orthorhombic HoPtAl [Pnma] by DFT-r2SCAN → superconducting gap without 4f moments 0.016 meV, London penetration depth without 4f moments 63 nm, coherence length without 4f moments 4500 nm, Sommerfeld coefficient with phonon enhancement 4.1 mJ/(K² mol of formula units), states of both spins at Fermi level 0.42 per eV per atom, plasma energy 3.7 eV
tetragonal TbCuSb2 [P4/nmm] by DFT-r2SCAN → superconducting gap without 4f moments 0.035 meV, London penetration depth without 4f moments 46 nm, coherence length without 4f moments 3600 nm, Sommerfeld coefficient with phonon enhancement 4.1 mJ/(K² mol of formula units), states of both spins at Fermi level 0.31 per eV per atom, plasma energy 5.1 eV
tetragonal Tb2Pd2In [P4/mbm] by DFT-r2SCAN → superconducting gap without 4f moments 0.028 meV, London penetration depth without 4f moments 62 nm, coherence length without 4f moments 2700 nm, Sommerfeld coefficient with phonon enhancement 8.1 mJ/(K² mol of formula units), states of both spins at Fermi level 0.49 per eV per atom, plasma energy 3.8 eV
orthorhombic TmCoSi2 [Cmcm] by DFT-r2SCAN → superconducting gap without 4f moments 0.13 meV, London penetration depth without 4f moments 49 nm, coherence length without 4f moments 660 nm, Sommerfeld coefficient with phonon enhancement 5.7 mJ/(K² mol of formula units), states of both spins at Fermi level 0.41 per eV per atom, plasma energy 4.9 eV
orthorhombic NdPd2Si [Pnma] by DFT-r2SCAN → superconducting gap without 4f moments 0.092 meV, London penetration depth without 4f moments 100 nm, coherence length without 4f moments 470 nm, Sommerfeld coefficient with phonon enhancement 5.8 mJ/(K² mol of formula units), states of both spins at Fermi level 0.42 per eV per atom, plasma energy 2.3 eV